Relaxed structures from a DFT study of a Si dangling bond (backed by three Si, a centre of the Pb family) near the interface of SiO2 on Si0.75Ge0.25(110) strained to Si

They can include metastable forms and reference structures, such as a clean host or a free molecule. Learned potentials proposed many of the starting structures, and made any amorphous part.

A reaction's end (Ge24H7O74Si128, net moment 1 μB), relaxed in r2SCAN:
233
Lattice="10.8886 0 0 0 11.5491 0 -0.1192 0.8476 31.2664" pbc="T T T"
Si 1.474 4.098 0.548
Si 1.448 0.36 0.648
Si 7.931 2.168 0.631
Si 7.977 6.074 0.633
Si 1.419 7.863 0.644
Si 2.852 6.021 0.674
Si 2.885 2.225 0.791
Si 6.676 4.141 0.826
Si 2.606 9.884 0.81
Si 8.06 9.934 0.797
Si 6.625 0.223 0.864
Si 6.718 8.019 0.858
Si 10.86 0.314 2.523
Si 9.461 2.207 2.468
Si -0.003 4.117 2.456
Si 9.484 6.025 2.471
Ge -0.005 7.959 2.577
Si 9.515 9.931 2.614
Si 4.014 6.049 2.706
Si 3.987 9.901 2.705
Si 5.332 0.26 2.783
Si 4.032 2.193 2.794
Ge 5.399 4.128 2.806
Ge 5.387 7.988 2.794
Si 1.222 0.281 4.54
Si 8.145 2.198 4.478
Si 1.27 4.165 4.491
Si 8.188 6.05 4.506
Si 6.774 0.295 4.618
Si 2.654 6.048 4.604
Si 1.285 7.94 4.61
Ge 2.622 9.905 4.643
Ge 8.169 9.904 4.605
Ge 2.599 2.206 4.652
Si 6.846 4.137 4.666
Si 6.809 7.946 4.678
Si 10.842 0.25 6.514
Ge 9.462 2.18 6.489
Ge 10.863 4.162 6.5
Si 4.073 6.049 6.5
Si 9.486 6.095 6.47
Si 10.854 7.983 6.55
Si 5.448 0.261 6.565
Ge 4.071 2.217 6.595
Si 5.462 4.155 6.56
Si 5.421 7.977 6.575
Si 4.074 9.906 6.57
Si 9.505 9.895 6.582
Ge 8.116 6.071 8.43
Ge 1.336 0.277 8.476
Si 6.786 0.273 8.491
Si 2.695 2.229 8.536
Si 8.119 2.199 8.477
Si 1.329 4.115 8.479
Si 6.769 4.112 8.492
Ge 2.709 6.061 8.472
Si 1.329 8.01 8.475
Si 6.742 8.02 8.525
Si 2.73 9.885 8.504
Si 8.141 9.907 8.5
Si 9.488 2.197 10.395
Si -0.014 4.094 10.411
Si 4.074 6.097 10.432
Ge 9.544 6.073 10.406
Si 0.017 8.029 10.435
Si 9.514 9.91 10.412
Si -0.035 11.831 10.443
Ge 5.403 11.824 10.446
Si 4.009 2.21 10.465
Ge 5.411 4.134 10.459
Si 5.425 7.997 10.479
Si 4.031 9.872 10.466
Si 8.133 2.202 12.324
Si 2.677 2.198 12.397
Si 1.318 4.114 12.352
Si 6.782 4.105 12.412
Ge 2.676 6.075 12.355
Ge 8.134 6.064 12.39
Si 1.306 8.029 12.407
Si 6.742 8.002 12.433
Si 2.707 9.908 12.419
Ge 8.161 9.908 12.386
Si 1.344 11.815 12.362
Si 6.775 11.846 12.401
Si 4.058 2.183 14.308
Ge 9.522 2.227 14.257
Si 5.427 4.084 14.332
Si 0.009 4.163 14.297
Ge 4.102 6.078 14.33
Si 9.53 6.074 14.311
Si 5.419 11.835 14.325
Si -0.028 7.992 14.354
Si 5.426 8.047 14.394
Si 4.03 9.932 14.39
Si 9.486 9.877 14.375
Ge 0.018 11.79 14.355
Si 1.458 4.109 16.153
Ge 8.08 6.066 16.205
Si 2.777 2.178 16.266
Ge 8.201 2.203 16.276
Si 6.742 4.102 16.268
Si 2.728 6.045 16.264
Si 8.083 9.92 16.263
Si 6.756 11.837 16.258
Si 1.353 11.859 16.345
Ge 1.309 7.984 16.364
Si 6.696 8.031 16.389
Si 2.711 9.934 16.379
Si 0.187 4.203 18.067
Si 9.519 5.951 18.061
Si 4.112 2.191 18.218
Si 9.667 2.334 18.184
Si 5.442 4.12 18.236
Si 4.034 6.002 18.201
Si 9.414 9.977 18.173
Si 5.451 11.807 18.212
Si 10.672 7.984 18.256
Si -0.032 11.821 18.273
Si 5.29 7.957 18.36
Si 4.001 9.983 18.38
H 3.194 2.18 19.398
O 8.633 2.762 19.402
O 8.608 5.517 19.376
O 1.042 4.351 19.49
O 6.431 11.744 19.542
O 6.386 4.121 19.6
O 3.104 6.008 19.564
O 8.521 10.102 19.564
O 0.853 11.593 19.65
O 6.094 7.686 19.803
O 3.13 10.275 19.768
Si 7.964 4.139 19.939
Si 1.912 5.353 20.423
Si 0.283 7.934 20.535
Si 7.425 10.869 20.46
Si 1.778 10.653 20.59
O 1.016 6.557 21.024
O 1.08 9.263 21.028
H 9.85 7.967 21.194
Si 6.106 8.207 21.323
O 6.648 9.732 21.319
O 8.257 4.139 21.507
O 8.096 11.9 21.511
O 2.515 4.515 21.659
O 4.629 8.239 22.012
O 1.992 11.466 21.967
O 6.978 7.231 22.305
O 3.134 2.113 22.607
O 4.975 4.007 22.574
Si 3.379 3.708 22.725
Si 8.738 4.613 22.95
Si 7.717 0.85 22.997
O 6.62 2.028 23.005
O 9.19 6.177 23.023
Si 2.113 0.991 23.162
O 9.992 3.739 23.448
Si 8.1 7.288 23.485
O 0.735 1.705 23.634
Si 6.102 3.431 23.6
Si 4.455 8.356 23.615
O 8.421 8.88 23.67
O 9.053 1.293 23.764
O 7.392 4.38 23.848
O 7.036 11.188 23.793
O 3.2 9.279 24.002
Si 10.234 2.306 24.163
O 4.151 6.884 24.243
O 2.949 4.096 24.251
O 5.817 8.959 24.272
Si 7.237 9.734 24.414
O 2.699 11.79 24.483
H 0.392 9.22 24.714
O 0.79 10.078 24.875
O 5.347 3.283 25.041
O 7.812 6.861 25.047
Si 2.389 10.28 24.98
Si 3.898 3.813 25.539
O 10.145 2.544 25.775
Si 3.611 6.697 25.758
O 2.009 6.968 25.837
O 7.597 9.949 25.98
O 10.289 7.164 26.094
O 9.073 4.891 26.328
O 4.002 5.234 26.323
Si 8.811 6.485 26.267
H 6.621 0.724 26.466
O 3.24 2.692 26.483
O 2.882 10.042 26.521
O 4.352 7.826 26.647
Si 9.476 3.446 26.937
Si 0.8 7.049 26.905
Si 6.769 10.918 26.992
O 5.326 10.261 27.237
Si 4.077 9.277 27.285
O 8.147 2.798 27.619
O 8.152 7.058 27.625
O 1.401 1.302 27.794
Si 2.652 2.308 27.92
O 0.869 5.781 27.879
O 1.002 8.326 27.865
O 10.487 3.592 28.197
O 7.479 10.951 28.444
O 9.882 12.052 28.55
O 2.18 3.654 28.692
O 9.665 9.455 28.69
O 3.782 1.549 28.807
Si 0.793 4.481 28.811
O 7.446 4.961 28.924
O 3.865 8.929 28.889
Si 7.512 3.364 28.998
Si 7.452 6.559 28.983
O 5.917 7.112 29.04
Si 0.334 9.187 29.04
Si 0.554 12.134 28.963
O 5.98 2.874 29.116
O 1.112 10.613 29.128
Si 8.934 10.847 29.091
Si 4.787 7.928 29.849
Si 4.8 2.147 29.907
H 3.556 10.149 29.917
O 8.355 2.91 30.314
O 8.31 7.023 30.284
O 0.688 1.344 30.385
O 0.544 4.874 30.358
O 0.462 8.501 30.494
O 3.758 6.954 30.619
O 3.528 10.837 30.641
O 8.857 10.92 30.696
H 4.405 11.347 30.706
O 5.447 0.908 30.777
O 5.527 8.955 30.848
O 3.98 3.095 30.912
H 5.59 5.048 30.968

A reaction's end (Ge24H7O74Si128, net moment 1 μB), relaxed in r2SCAN:
233
Lattice="10.8886 0 0 0 11.5491 0 -0.1192 0.8476 31.2664" pbc="T T T"
Si 1.511 4.094 0.531
Si 7.96 2.183 0.637
Si 7.984 6.096 0.626
Si 1.43 7.885 0.625
Si 1.396 0.358 0.651
Si 2.858 6.038 0.651
Si 2.6 9.924 0.651
Si 2.879 2.184 0.766
Si 6.698 4.15 0.822
Si 8.059 9.946 0.812
Si 6.657 0.255 0.855
Si 6.715 8.029 0.871
H 4.778 9.849 1.143
Si 10.846 0.329 2.538
Si 9.486 2.24 2.477
Si 0.032 4.134 2.455
Si 9.503 6.033 2.465
Si 4.068 9.907 2.545
Ge 0.02 7.962 2.571
Si 9.532 9.927 2.619
Si 4.024 6.047 2.693
Si 5.36 0.296 2.782
Si 4.039 2.203 2.776
Ge 5.411 4.132 2.793
Ge 5.42 7.956 2.839
Si 1.252 0.28 4.528
Si 8.156 2.215 4.476
Si 1.288 4.17 4.491
Si 8.214 6.043 4.499
Si 6.787 0.307 4.618
Ge 2.618 2.213 4.64
Si 2.675 6.05 4.594
Si 1.313 7.949 4.598
Ge 2.661 9.905 4.603
Ge 8.179 9.911 4.6
Si 6.847 4.144 4.659
Si 6.842 7.94 4.706
Si -0.021 0.244 6.5
Ge 9.478 2.174 6.476
Ge -0.012 4.155 6.497
Si 4.081 6.051 6.502
Si 9.51 6.093 6.468
Si -0.015 7.989 6.54
Si 4.09 9.905 6.546
Si 5.461 0.265 6.558
Ge 4.078 2.213 6.587
Si 5.467 4.153 6.556
Si 5.437 7.975 6.585
Si 9.517 9.896 6.571
Ge 8.129 6.069 8.422
Ge 1.349 0.271 8.469
Si 6.795 0.27 8.486
Si 2.706 2.224 8.529
Si 8.133 2.192 8.463
Si 1.34 4.111 8.48
Si 6.782 4.107 8.487
Ge 2.718 6.056 8.469
Si 1.341 8.004 8.472
Si 6.755 8.012 8.532
Si 2.744 9.88 8.489
Si 8.152 9.904 8.492
Si 9.492 2.191 10.391
Si -0.009 4.09 10.406
Si 4.08 6.089 10.424
Ge 9.547 6.066 10.398
Si 0.021 8.024 10.428
Si 9.517 9.905 10.411
Si -0.03 11.823 10.435
Ge 5.41 11.818 10.442
Si 4.017 2.205 10.462
Ge 5.422 4.128 10.453
Si 5.433 7.992 10.482
Si 4.038 9.867 10.463
Si 8.135 2.194 12.319
Si 1.321 4.104 12.347
Ge 2.68 6.067 12.347
Si 2.682 2.191 12.392
Si 6.785 4.097 12.409
Ge 8.138 6.057 12.385
Si 1.311 8.023 12.404
Si 6.747 7.996 12.436
Si 2.71 9.903 12.413
Ge 8.165 9.902 12.384
Si 1.347 11.809 12.357
Si 6.778 11.837 12.399
Si 4.058 2.174 14.302
Ge 9.521 2.219 14.252
Si 5.427 4.075 14.327
Si 0.009 4.154 14.292
Ge 4.102 6.069 14.326
Si 9.531 6.066 14.31
Ge 0.018 11.784 14.347
Si 5.42 11.827 14.32
Si -0.026 7.983 14.353
Si 5.428 8.037 14.393
Si 4.032 9.922 14.386
Si 9.489 9.869 14.372
Si 1.457 4.1 16.148
Ge 8.077 6.057 16.201
Si 2.778 2.169 16.26
Ge 8.2 2.194 16.271
Si 6.739 4.093 16.266
Si 2.728 6.036 16.257
Si 8.083 9.911 16.26
Si 1.353 11.85 16.338
Si 6.756 11.828 16.252
Ge 1.307 7.974 16.363
Si 6.694 8.023 16.387
Si 2.712 9.924 16.376
Si 0.183 4.195 18.059
Si 9.514 5.942 18.058
Si 4.111 2.182 18.214
Si 9.664 2.325 18.181
Si 5.439 4.111 18.235
Si 4.032 5.995 18.195
Si 9.413 9.969 18.171
Si 5.452 11.799 18.21
Si 10.667 7.973 18.254
Si -0.033 11.812 18.267
Si 5.29 7.947 18.362
Si 4.003 9.975 18.381
H 3.187 2.168 19.388
O 8.628 2.754 19.394
O 8.605 5.505 19.371
O 1.04 4.342 19.476
O 3.089 6.008 19.546
O 6.438 11.739 19.531
O 6.384 4.111 19.594
O 8.525 10.101 19.561
O 0.856 11.584 19.637
O 6.099 7.672 19.795
O 3.13 10.274 19.761
Si 7.961 4.129 19.943
Si 1.908 5.342 20.415
Si 0.281 7.924 20.536
Si 7.425 10.864 20.461
Si 1.778 10.649 20.589
O 1.009 6.544 21.016
O 1.083 9.252 21.012
H 9.846 7.961 21.188
Si 6.109 8.193 21.32
O 6.643 9.721 21.3
O 8.253 4.124 21.507
O 8.089 11.897 21.51
O 2.519 4.497 21.634
O 4.63 8.22 21.998
O 1.981 11.465 21.959
O 6.989 7.217 22.29
O 3.118 2.104 22.611
O 4.968 3.987 22.563
Si 3.371 3.698 22.72
Si 7.707 0.836 23.004
O 6.612 2.015 23.012
Si 8.724 4.596 22.957
O 9.186 6.157 23.017
Si 2.099 0.98 23.169
O 9.972 3.716 23.453
Si 8.102 7.275 23.483
O 0.72 1.69 23.637
Si 6.084 3.415 23.606
Si 4.454 8.34 23.605
O 8.425 8.868 23.659
O 9.042 1.27 23.774
O 7.373 4.37 23.846
O 7.02 11.164 23.775
O 3.211 9.28 23.982
Si 10.22 2.287 24.178
O 2.933 4.109 24.232
O 4.134 6.869 24.222
O 5.828 8.925 24.249
Si 7.237 9.715 24.409
O 2.683 11.769 24.481
H 0.361 9.199 24.838
O 0.781 10.061 24.824
O 5.313 3.268 25.035
O 7.819 6.85 25.044
Si 2.378 10.254 24.974
Si 3.864 3.811 25.533
O 10.13 2.531 25.785
Si 3.615 6.699 25.751
O 2.017 6.989 25.847
O 7.601 9.941 25.969
O 10.301 7.147 26.082
O 9.077 4.883 26.33
O 3.99 5.231 26.313
Si 8.819 6.478 26.268
H 6.667 0.733 26.448
O 3.161 2.703 26.452
O 2.849 9.991 26.511
O 4.387 7.827 26.607
Si 0.803 7.032 26.913
Si 9.468 3.438 26.951
Si 6.764 10.921 26.971
O 5.299 10.294 27.143
Si 4.085 9.271 27.264
O 8.133 2.806 27.627
O 8.169 7.068 27.622
O 1.398 1.286 27.828
Si 2.66 2.286 27.92
O 0.893 5.744 27.857
O 0.959 8.296 27.893
O 10.488 3.58 28.204
O 7.443 10.925 28.437
O 9.842 12.046 28.54
O 3.852 1.548 28.718
O 2.186 3.623 28.716
O 9.609 9.431 28.704
Si 0.805 4.458 28.811
O 7.483 4.984 28.934
O 3.901 8.918 28.853
Si 7.487 3.384 29.001
Si 7.475 6.579 28.989
Si 0.515 12.126 28.975
O 5.942 2.959 29.099
O 5.948 7.139 29.064
Si 0.278 9.166 29.055
O 1.029 10.596 29.121
Si 8.897 10.84 29.088
Si 4.791 7.956 29.845
Si 4.835 2.084 29.881
H 3.545 10.378 29.919
O 8.342 2.922 30.312
O 8.343 7.037 30.29
O 0.607 1.346 30.401
O 0.558 4.878 30.355
O 0.416 8.484 30.515
O 3.318 11.08 30.545
O 3.766 6.96 30.605
O 5.645 0.971 30.726
O 8.83 10.923 30.695
O 3.965 2.987 30.903
O 5.502 8.955 30.891
H 5.596 5.032 30.977

A reaction's end (Ge24H7O74Si128, net moment 1 μB), relaxed in r2SCAN:
233
Lattice="10.8886 0 0 0 11.5491 0 -0.1192 0.8476 31.2664" pbc="T T T"
Si 1.484 4.091 0.55
Si 7.936 2.192 0.644
Si 7.936 6.098 0.615
Si 1.437 0.362 0.667
Si 2.854 6.017 0.698
Si 1.413 7.854 0.691
Si 2.892 2.21 0.792
Si 6.659 4.15 0.825
Si 6.678 8.064 0.825
Si 8.063 9.95 0.8
Si 6.646 0.247 0.86
Si 2.568 9.884 0.898
Si 10.843 0.315 2.529
Si 9.466 2.224 2.475
Si -0.01 4.135 2.454
Si 9.442 6.031 2.471
Ge 10.858 7.945 2.594
Si 9.509 9.924 2.622
Si 4.013 6.048 2.725
Si 4.007 9.916 2.726
Si 5.347 0.273 2.78
Si 4.032 2.194 2.8
Ge 5.397 4.13 2.815
Ge 5.384 7.988 2.789
Si 1.218 0.283 4.54
Si 8.146 2.205 4.485
Si 1.263 4.175 4.492
Si 8.178 6.048 4.517
Si 6.774 0.303 4.624
Si 2.652 6.053 4.617
Si 1.279 7.942 4.614
Ge 2.62 9.908 4.648
Ge 8.164 9.908 4.611
Ge 2.592 2.211 4.652
Si 6.839 4.136 4.677
Si 6.805 7.948 4.677
Si 10.842 0.251 6.517
Ge 9.463 2.181 6.493
Ge 10.861 4.165 6.505
Si 4.069 6.051 6.511
Si 9.485 6.097 6.475
Si 5.444 0.265 6.568
Ge 4.063 2.218 6.597
Si 5.454 4.155 6.568
Si 5.417 7.979 6.575
Si 10.853 7.986 6.556
Si 4.071 9.909 6.578
Si 9.503 9.897 6.587
Ge 8.114 6.073 8.434
Ge 1.334 0.275 8.479
Si 6.782 0.274 8.494
Si 2.691 2.228 8.54
Si 8.118 2.199 8.479
Si 1.329 4.117 8.484
Si 6.768 4.112 8.497
Ge 2.708 6.063 8.482
Si 1.327 8.011 8.482
Si 6.739 8.021 8.524
Si 2.73 9.885 8.512
Si 8.139 9.908 8.503
Si 9.487 2.195 10.398
Si -0.016 4.093 10.415
Si 4.074 6.096 10.439
Ge 9.543 6.072 10.409
Si 0.015 8.029 10.44
Si 9.511 9.908 10.414
Si -0.037 11.829 10.446
Ge 5.401 11.822 10.45
Si 4.008 2.209 10.469
Ge 5.41 4.132 10.464
Si 5.425 7.997 10.481
Si 4.03 9.87 10.471
Si 8.133 2.199 12.327
Si 2.677 2.195 12.4
Si 1.318 4.11 12.354
Si 6.782 4.102 12.416
Ge 2.676 6.073 12.36
Ge 8.134 6.061 12.393
Si 1.306 8.026 12.411
Si 6.742 7.999 12.434
Si 2.707 9.905 12.424
Ge 8.161 9.906 12.389
Si 1.344 11.812 12.365
Si 6.775 11.843 12.406
Si 4.059 2.178 14.31
Ge 9.524 2.223 14.258
Si 5.427 4.08 14.336
Si 0.01 4.159 14.301
Ge 4.102 6.073 14.334
Si 9.531 6.07 14.314
Si 5.42 11.831 14.329
Si -0.027 7.988 14.358
Si 5.426 8.042 14.393
Si 4.03 9.928 14.395
Si 9.487 9.873 14.376
Ge 0.02 11.786 14.356
Si 1.46 4.103 16.156
Ge 8.082 6.06 16.207
Si 2.781 2.172 16.27
Ge 8.203 2.198 16.277
Si 6.743 4.097 16.272
Si 2.731 6.039 16.269
Si 8.083 9.914 16.263
Si 6.757 11.831 16.262
Si 1.356 11.853 16.345
Ge 1.312 7.978 16.366
Si 6.697 8.025 16.385
Si 2.715 9.928 16.385
Si 0.191 4.196 18.071
Si 9.522 5.943 18.061
Si 4.116 2.184 18.222
Si 9.669 2.327 18.184
Si 5.445 4.114 18.241
Si 4.037 5.996 18.206
Si 9.418 9.968 18.168
Si 5.455 11.8 18.219
Si 10.675 7.975 18.255
Si -0.031 11.813 18.269
Si 5.298 7.949 18.357
Si 4.006 9.975 18.386
H 3.195 2.174 19.4
O 8.632 2.753 19.4
O 8.611 5.509 19.376
O 1.047 4.343 19.493
O 6.438 11.736 19.547
O 6.389 4.115 19.606
O 3.107 6.001 19.569
O 8.528 10.093 19.561
O 0.853 11.583 19.644
O 6.124 7.676 19.786
O 3.132 10.268 19.772
Si 7.969 4.131 19.941
Si 1.915 5.345 20.428
Si 0.283 7.924 20.535
Si 7.434 10.858 20.461
Si 1.776 10.645 20.589
O 1.015 6.549 21.025
O 1.08 9.253 21.026
H 9.849 7.958 21.191
Si 6.125 8.19 21.31
O 6.66 9.717 21.316
O 8.272 4.129 21.506
O 8.111 11.884 21.512
O 2.518 4.511 21.666
O 4.638 8.214 21.977
O 1.978 11.46 21.964
O 6.992 7.213 22.297
O 3.132 2.101 22.595
O 4.979 3.991 22.571
Si 3.383 3.694 22.724
Si 7.728 0.838 22.997
O 6.638 2.021 22.992
Si 8.746 4.604 22.951
O 9.203 6.166 23.023
Si 2.113 0.982 23.16
O 9.995 3.727 23.455
Si 8.11 7.278 23.481
Si 6.112 3.418 23.592
Si 4.454 8.333 23.579
O 0.743 1.697 23.653
O 8.423 8.873 23.658
O 9.062 1.277 23.769
O 7.396 4.376 23.843
O 7.036 11.18 23.791
O 3.197 9.259 23.954
Si 10.237 2.295 24.175
O 4.14 6.856 24.193
O 5.813 8.943 24.238
O 2.957 4.066 24.256
Si 7.23 9.719 24.399
O 2.713 11.771 24.47
H 0.399 9.207 24.687
O 0.801 10.06 24.86
O 5.362 3.257 25.033
O 7.832 6.858 25.047
Si 2.402 10.255 24.951
Si 3.917 3.792 25.539
Si 3.635 6.679 25.723
O 10.137 2.537 25.785
O 2.035 6.96 25.839
O 7.585 9.919 25.968
O 10.309 7.158 26.102
O 9.082 4.891 26.341
O 4.027 5.222 26.303
Si 8.825 6.487 26.273
O 3.272 2.678 26.497
O 2.909 10.004 26.482
H 6.634 12.247 26.482
O 4.419 7.812 26.564
Si 0.825 7.038 26.906
Si 9.475 3.443 26.95
Si 6.777 10.886 26.997
Si 4.1 9.233 27.25
O 5.335 10.237 27.265
O 8.141 2.804 27.628
O 8.162 7.067 27.628
O 1.41 1.301 27.788
Si 2.676 2.292 27.931
O 0.892 5.768 27.877
O 1.03 8.316 27.867
O 10.497 3.584 28.203
O 7.511 10.905 28.438
O 9.906 12.03 28.553
O 2.195 3.639 28.698
O 9.716 9.45 28.708
O 3.777 1.5 28.823
Si 0.809 4.469 28.812
O 3.825 8.832 28.815
O 7.422 4.974 28.916
Si 7.47 3.373 28.992
Si 7.467 6.568 28.99
Si 0.383 9.178 29.047
Si 0.573 12.134 28.961
O 5.931 2.9 29.075
O 5.95 7.16 29.096
O 1.178 10.614 29.127
Si 8.956 10.828 29.099
Si 4.751 7.942 29.83
Si 4.818 2.096 29.913
H 2.978 10.565 29.855
O 8.315 2.924 30.312
O 8.342 7.013 30.288
O 0.704 1.328 30.389
O 0.56 4.87 30.357
O 0.514 8.507 30.504
O 3.776 6.962 30.656
H 4.342 10.282 30.695
O 3.476 10.794 30.67
O 8.871 10.912 30.702
O 5.568 0.94 30.76
O 5.419 9.067 30.827
O 3.976 3.041 30.915
H 5.562 5.019 30.976

A reaction's end (Ge24H7O74Si128, net moment 1 μB), relaxed in r2SCAN:
233
Lattice="10.8886 0 0 0 11.5491 0 -0.1192 0.8476 31.2664" pbc="T T T"
H 3.128 0.173 0.273
Si 1.493 4.163 0.54
Si 1.566 0.377 0.618
Si 7.994 6.088 0.645
Si 7.953 2.158 0.658
Si 2.861 6.075 0.694
Si 1.396 7.881 0.667
Si 2.907 2.317 0.785
Si 6.713 4.145 0.838
Si 6.736 8.039 0.803
Si 2.677 9.833 0.757
Si 8.068 9.961 0.803
Si 6.622 0.239 0.882
Si 0.003 0.31 2.539
Si 9.505 2.215 2.478
Si 0.023 4.138 2.465
Si 9.488 6.024 2.492
Ge -0.011 7.953 2.598
Si 9.531 9.94 2.624
Si 4.014 6.068 2.727
Ge 5.375 8.021 2.743
Si 3.949 9.922 2.736
Si 5.316 0.264 2.792
Si 4.04 2.216 2.798
Ge 5.409 4.149 2.804
Si 8.15 2.21 4.473
Si 1.28 4.174 4.5
Si 8.181 6.057 4.505
Si 1.233 0.287 4.564
Si 6.77 0.306 4.618
Si 2.661 6.061 4.621
Si 1.286 7.954 4.627
Si 6.8 7.961 4.641
Ge 8.166 9.916 4.601
Ge 2.608 2.218 4.655
Si 6.842 4.145 4.668
Ge 2.624 9.912 4.681
Si 10.837 0.26 6.521
Ge 9.453 2.184 6.488
Ge 10.854 4.165 6.499
Si 4.071 6.056 6.519
Si 9.48 6.102 6.474
Si 5.449 0.271 6.567
Ge 4.066 2.219 6.602
Si 5.457 4.156 6.564
Si 5.426 7.983 6.56
Si 10.848 7.991 6.561
Si 4.075 9.91 6.587
Si 9.498 9.903 6.579
Ge 8.113 6.072 8.432
Ge 1.333 0.278 8.481
Si 6.782 0.277 8.496
Si 2.689 2.231 8.539
Si 8.115 2.202 8.477
Si 1.323 4.119 8.484
Si 6.763 4.113 8.501
Ge 2.705 6.062 8.484
Si 1.326 8.007 8.487
Si 6.74 8.017 8.518
Si 2.727 9.885 8.518
Si 8.136 9.909 8.501
Si 9.48 2.197 10.401
Si -0.021 4.096 10.415
Si 4.067 6.095 10.437
Ge 9.534 6.071 10.406
Si 0.008 8.028 10.441
Si 9.504 9.909 10.418
Si 10.845 11.829 10.447
Si 4.002 2.212 10.473
Ge 5.407 4.134 10.467
Si 5.421 7.997 10.476
Si 4.027 9.873 10.482
Ge 5.397 11.825 10.452
Si 8.127 2.201 12.33
Si 2.672 2.196 12.403
Si 1.312 4.11 12.356
Si 6.775 4.102 12.421
Ge 2.67 6.073 12.361
Ge 8.128 6.061 12.393
Si 1.301 8.028 12.416
Si 6.738 8 12.434
Si 2.7 9.909 12.429
Ge 8.155 9.907 12.391
Si 1.337 11.814 12.367
Si 6.769 11.843 12.407
Si 4.051 2.179 14.312
Ge 9.515 2.224 14.261
Si 5.421 4.08 14.341
Si 0.004 4.159 14.303
Ge 4.095 6.073 14.338
Si 9.524 6.07 14.316
Si 5.414 11.833 14.33
Si -0.033 7.987 14.364
Si 5.421 8.04 14.395
Si 4.027 9.927 14.397
Si 9.481 9.873 14.379
Ge 0.011 11.789 14.358
Si 1.454 4.105 16.16
Ge 8.073 6.06 16.207
Si 2.775 2.174 16.272
Ge 8.196 2.199 16.279
Si 6.734 4.097 16.279
Si 2.727 6.041 16.273
Si 8.076 9.915 16.265
Si 6.751 11.833 16.262
Si 1.351 11.854 16.345
Ge 1.305 7.978 16.372
Si 6.689 8.025 16.387
Si 2.71 9.928 16.387
Si 0.184 4.199 18.074
Si 9.514 5.946 18.062
Si 4.11 2.185 18.227
Si 9.663 2.329 18.188
Si 4.032 5.998 18.214
Si 9.413 9.972 18.172
Si 5.453 11.803 18.222
Si 5.439 4.114 18.253
Si 10.666 7.977 18.26
Si -0.035 11.815 18.271
Si 5.295 7.95 18.368
Si 4.004 9.977 18.391
H 3.184 2.17 19.4
O 8.622 2.756 19.396
O 8.597 5.511 19.369
O 1.041 4.344 19.492
O 6.442 11.744 19.541
O 6.383 4.114 19.614
O 3.092 6.006 19.566
O 8.529 10.105 19.563
O 0.852 11.584 19.641
O 6.13 7.682 19.787
O 3.127 10.275 19.768
Si 7.964 4.134 19.95
Si 1.907 5.344 20.435
Si 0.276 7.927 20.543
Si 7.434 10.869 20.467
Si 1.774 10.65 20.594
O 1.003 6.547 21.025
O 1.079 9.254 21.018
H 9.84 7.966 21.192
Si 6.123 8.197 21.316
O 6.657 9.726 21.309
O 8.285 4.134 21.507
O 8.107 11.899 21.513
O 2.512 4.507 21.664
O 4.629 8.224 21.96
O 1.975 11.467 21.962
O 6.992 7.222 22.297
O 3.126 2.102 22.595
O 4.97 3.994 22.569
Si 3.376 3.694 22.732
Si 7.722 0.846 23.004
O 6.632 2.03 22.995
Si 8.744 4.612 22.96
O 9.195 6.175 23.026
Si 2.109 0.983 23.168
O 9.989 3.733 23.465
Si 8.102 7.284 23.497
O 0.735 1.702 23.642
Si 6.102 3.426 23.597
Si 4.434 8.341 23.566
O 8.413 8.878 23.676
O 9.056 1.286 23.775
O 7.385 4.386 23.836
O 7.029 11.182 23.782
O 3.189 9.28 23.938
Si 10.236 2.299 24.183
O 4.098 6.857 24.151
O 5.806 8.943 24.205
O 2.946 4.068 24.258
Si 7.212 9.726 24.408
O 2.703 11.775 24.476
H 0.37 9.22 24.824
O 0.793 10.08 24.843
O 5.351 3.272 25.035
Si 2.396 10.256 24.963
O 7.825 6.853 25.057
Si 3.909 3.814 25.546
Si 3.638 6.711 25.703
O 10.15 2.535 25.792
O 2.043 7.004 25.866
O 7.544 9.937 25.977
O 10.309 7.144 26.086
O 9.074 4.876 26.331
O 4.026 5.253 26.287
Si 8.826 6.475 26.278
H 6.576 0.717 26.432
O 3.267 2.712 26.516
O 4.469 7.864 26.459
O 2.898 9.985 26.485
Si 0.815 7.054 26.916
Si 9.479 3.437 26.957
Si 6.739 10.927 26.996
Si 4.105 9.226 27.254
O 5.31 10.271 27.298
O 8.155 2.775 27.635
O 8.18 7.044 27.643
O 1.421 1.314 27.798
Si 2.671 2.318 27.95
O 0.888 5.773 27.871
O 0.962 8.324 27.887
O 10.49 3.597 28.216
O 7.499 11.014 28.419
O 9.903 12.095 28.576
O 2.183 3.662 28.718
O 9.653 9.488 28.712
Si 0.798 4.489 28.82
O 3.858 8.691 28.759
O 3.785 1.568 28.854
Si 7.524 3.342 29.018
O 7.558 4.939 28.967
Si 7.479 6.536 29.003
Si 0.582 12.143 28.972
O 5.974 2.917 29.121
O 5.927 7.004 29.058
Si 0.322 9.204 29.062
O 1.101 10.62 29.132
Si 8.938 10.893 29.092
Si 4.815 7.926 29.813
Si 4.812 2.17 29.941
O 8.348 2.855 30.34
O 8.333 7.03 30.304
O 0.746 1.361 30.394
O 0.548 4.906 30.365
O 0.428 8.522 30.526
H 4.329 11.003 30.64
O 3.852 7.004 30.735
O 5.698 8.956 30.703
O 3.532 10.461 30.728
O 8.848 10.973 30.7
O 5.497 0.966 30.801
O 4.012 3.18 30.922
H 5.639 5.042 30.975
